Calculated properties

With HSE06 + SOC, we obtain for hole transport in silver indium hafnium sulfide AgInHfS4 (space group Imma) a Seebeck coefficient (1e+18 cm⁻³ doping, 300 K) of 536 uV/K, a Seebeck coefficient (1e+19 cm⁻³ doping, 300 K) of 347 uV/K, a Seebeck coefficient (1e+20 cm⁻³ doping, 300 K) of 206 uV/K and a Seebeck coefficient (1e+21 cm⁻³ doping, 300 K) of 97 uV/K.